Task: estimate the rev-vdW-DF2 result for Ti(CH3)Cl2 adsorbed on N/Ti-terminated TiN(100).
Answer: nearest surface N distance from adsorbate Ti 1.95 angstrom, shortest adsorbate-surface Ti-Ti bond length 2.81 angstrom, nearest surface Ti distance from adsorbate C 2.46 angstrom, nearest surface Ti distance from adsorbate Cl 2.68 angstrom, Ti-C bond length of the adsorbed species 2.12 angstrom and longest intra-adsorbate C-H bond length 1.11 angstrom